Computed values

formula, space group, theory, remark, highest-frequency Γ mode without LO–TO splitting [cm⁻¹]
hexagonal YNiGe, P63/mmc, HSE06, without LO-TO splitting, 228